decomposition of surface-bound SiH₃SiH to surface-bound SiH₃ and SiH on silicon-terminated TaSi₂(101̄2) | r2SCAN+rVV10//rev-vdW-DF2 (remark: the same calculation in rev-vdW-DF2 missed its lab check) | activation barrier from the adsorbed reactant: 0.77 eV
dissociation of adsorbed CH₃C(CH₂)CH₃ into CH₃C(CH₂)CH₂* and H* on Al-terminated θ-CuAl₂(001) | RPBE//rev-vdW-DF2 | activation barrier from the adsorbed reactant: 1.02 eV | energy of the transition state relative to the gas-phase reactant: 0.90 eV
reaction Ti(N(CH3)2)2(NH3)(Cp)* → Ti(N(CH3)2)2(NH2)(Cp)* + H* on N/Ti-terminated TiN(100) | optB88-vdW//rev-vdW-DF2 (remark: the same calculation in rev-vdW-DF2 missed its lab check; the barrier may be too low, as DFT didn't follow the whole path) | activation barrier from the adsorbed reactant: 0.95 eV
dissociation of adsorbed Al(CH₂CHCH₂)I₂ into adsorbed Al(CH₂CHCH₂)I and I on the Al/Ir-terminated IrAl(110) surface | rev-vdW-DF2 (remark: this method missed its lab check) | activation barrier from the adsorbed reactant: 0.17 eV | energy of the transition state relative to the gas-phase reactant: -3.55 eV
H₂(ads) → 2 H(ads) on Co(0001) | r2SCAN+rVV10//rev-vdW-DF2 (remark: the same calculation in rev-vdW-DF2 missed its lab check; a stray imaginary mode, so a lower structure may lie near; it probably has a faster way to split; DFT didn't follow the whole path) | activation barrier from the adsorbed reactant: 0.31 eV | energy of the transition state relative to the gas-phase reactant: -0.04 eV
decomposition of surface-bound CH₂C(C)CH₂ to surface-bound CH₂CC and CH₂ on aluminum-terminated RuAl(100) | rev-vdW-DF2 (remark: this method missed its lab check) | activation barrier from the adsorbed reactant: 2.24 eV
the reaction Ta(C2H5)Cl4* → Ta(C2H4)Cl4* + H* on Al-terminated Al3Ta(110) | r2SCAN+rVV10//rev-vdW-DF2 (remark: the same calculation in rev-vdW-DF2 missed its lab check; the barrier may be too low, as DFT didn't follow the whole path) | activation barrier from the adsorbed reactant: 0.81 eV
the reaction I2* → 2 I* on Al-terminated γ-TiAl(110) | rev-vdW-DF2 (remark: this method missed its lab check; the saddle is mainly another motion than the bond's breaking) | activation barrier from the adsorbed reactant: 0.13 eV | energy of the transition state relative to the gas-phase reactant: -1.15 eV
the reaction cyclo[C(CH(CH3)2)CH2CH2CH(CH3)CH2CH2]* → cyclo[C(CH(CH3)2)CH2CH2CH(CH3)CH2CH]* + H* on Ru(10-11) | rev-vdW-DF2 (remark: this method missed its lab check) | activation barrier from the adsorbed reactant: 0.07 eV
the reaction CH3NCH2* → CH2NCH2* + H* on Ni/Si-terminated NiSi(111) | r2SCAN+rVV10//rev-vdW-DF2 (remark: the same calculation in rev-vdW-DF2 missed its lab check) | activation barrier from the adsorbed reactant: 1.10 eV | energy of the transition state relative to the gas-phase reactant: -1.65 eV
elementary step Ta(NH₃)Cl* → Ta(NH₃)* + Cl* on the N-terminated (101̄1) surface of ε-phase TaN | r2SCAN+rVV10//rev-vdW-DF2 (remark: the same calculation in rev-vdW-DF2 missed its lab check) | activation barrier from the adsorbed reactant: 0.61 eV
dissociation of Si₂H₆* into SiH₃SiH₂* and H* on the Si-terminated (112) surface of tetragonal MoSi₂ precovered with 16.9 Si/nm², 1.24 nm² of surface per periodic cell | rev-vdW-DF2 (remark: this method missed its lab check on clean surfaces' barriers; the surface itself rearranges; the layer rearranges into a lower form than its reference; the layer has a lower arrangement that the search missed; counts from the reactant's rearranged layer) | activation barrier from the adsorbed reactant: 0.35 eV | reverse activation barrier from the separately adsorbed products: 1.68 eV
reaction Rh(cod)(Cp)* → Rh(cyclo[CH2CH2CHCHCH2CHCHCH])(Cp)* + H* on Rh(111) precovered with 5.1 H per nm², 1.57 nm² cell, cod: 1,5-cyclooctadiene | rev-vdW-DF2 (remark: this method missed its lab check on clean surfaces' barriers) | activation barrier from the adsorbed reactant: 0.81 eV | energy of the transition state less that on the clean surface, both relative to the gas: 0.05 eV
reaction HiPr-amd* → iPr-amd* + H* on Co/Si-terminated CoSi(100), HiPr-amd: N,N'-diisopropylacetamidine, iPr-amd: N,N'-diisopropylacetamidinate | RPBE//rev-vdW-DF2 (remark: the reactant is unbound in this method, so this means little) | activation barrier from the adsorbed reactant: 0.41 eV
decomposition of adsorbed W(CH₃)₃(CH) to adsorbed W(CH₃)₃ and adsorbed CH on the W(110) surface | optB88-vdW//rev-vdW-DF2 (remark: the same calculation in rev-vdW-DF2 missed its lab check) | activation barrier from the adsorbed reactant: 0.54 eV
the reaction CH2* → CH* + H* on Mo(321) | rev-vdW-DF2 (remark: this method missed its lab check) | activation barrier from the adsorbed reactant: 0.33 eV
Rh(PF₃)₄* → Rh(PF₃)₃* + PF₃* on Al/Rh-terminated RhAl(110) | RPBE//rev-vdW-DF2 (remark: the saddle has no imaginary mode on a rigid slab; the top lies below the separated reactants or products) | activation barrier from the adsorbed reactant: -0.09 eV
H-transfer step from adsorbed CH₂CHCCH to the Ir(211) surface, CH₂CHCCH* → CHCHCCH* + H* | rev-vdW-DF2 (remark: this method missed its lab check) | activation barrier from the adsorbed reactant: 0.67 eV | energy of the transition state relative to the gas-phase reactant: -3.58 eV
the reaction SiBr2N(CH3)2* → N(CH3)2* + SiBr2* on Si-terminated tetragonal WSi2(112) | optB88-vdW//rev-vdW-DF2 (remark: the same calculation in rev-vdW-DF2 missed its lab check) | activation barrier from the adsorbed reactant: 0.18 eV
the reaction B2* → 2 B* on Si-terminated C54-TiSi2(111) | RPBE//rev-vdW-DF2 (remark: the saddle has no imaginary mode on a rigid slab; the surface itself rearranges; the barrier may be too low, as DFT didn't follow the whole path) | activation barrier from the adsorbed reactant: 1.64 eV
decomposition of N₂* to 2 N* on Al-terminated Al₃Ti(110) | r2SCAN+rVV10//rev-vdW-DF2 (remark: the same calculation in rev-vdW-DF2 missed its lab check) | activation barrier from the adsorbed reactant: 0.32 eV | energy of the transition state relative to the gas-phase reactant: -0.36 eV
reaction Ru(dmbd)* → Ru(CH3C(CH2)C(CH2)CH2)* + H* on Ru/Si-terminated CsCl-type RuSi(110), dmbd: 2,3-dimethylbutadiene | RPBE//rev-vdW-DF2 (remark: the barrier may be too low, as DFT didn't follow the whole path) | activation barrier from the adsorbed reactant: 1.05 eV
the reaction CH3CH* → CH3C* + H* on Si-terminated Mo3Si(110) | r2SCAN+rVV10//rev-vdW-DF2 (remark: the same calculation in rev-vdW-DF2 missed its lab check) | activation barrier from the adsorbed reactant: 0.49 eV
reaction Al(iPr-amd)(CH3)2* → Al(iPr-amd)(CH3)* + CH3* on Al/Ni-terminated NiAl(110), iPr-amd: N,N'-diisopropylacetamidinate | rev-vdW-DF2 (remark: this method missed its lab check) | activation barrier from the adsorbed reactant: 0.05 eV | energy of the transition state relative to the gas-phase reactant: -0.77 eV
reaction Rh(Me-amd)(CO)* → Rh(Me-amd)* + CO* on Si-terminated MnP-type RhSi(011) (axes b < a < c), Me-amd: N,N'-dimethylacetamidinate | RPBE//rev-vdW-DF2 | activation barrier from the adsorbed reactant: 1.18 eV
the reaction C2H5* → CH3CH* + H* on Si-terminated ZrSi2(021) (axes c < a < b) | RPBE//rev-vdW-DF2 | activation barrier from the adsorbed reactant: 1.14 eV
the reaction SiH3F* → SiH3* + F* on Si-terminated IrSi(011) (axes b < a < c) | RPBE//rev-vdW-DF2 (remark: it probably has a faster way to split; the reactant is unbound in this method, so this means little) | activation barrier from the adsorbed reactant: 0.58 eV
the reaction SiH3CH3* → CH3* + SiH3* on Si-terminated NiSi2(111) | rev-vdW-DF2 (remark: this method missed its lab check) | activation barrier from the adsorbed reactant: 1.59 eV | energy of the transition state relative to the gas-phase reactant: 1.31 eV
reaction AlH2(acac)* → AlH(acac)* + H* on Al/Sc-terminated Al3Sc(111), acac: acetylacetonate | rev-vdW-DF2 (remark: this method missed its lab check) | activation barrier from the adsorbed reactant: 0.27 eV | energy of the transition state relative to the gas-phase reactant: -1.50 eV
reaction SiH₃N(CH₃)₂(a) → SiH₂N(CH₃)₂(a) + H(a) on δ-Ni₂Si(100), Ni termination, b < a < c axis convention | optB88-vdW//rev-vdW-DF2 (remark: the same calculation in rev-vdW-DF2 missed its lab check; it probably has a faster way to split) | activation barrier from the adsorbed reactant: 0.18 eV | energy of the transition state relative to the gas-phase reactant: -1.98 eV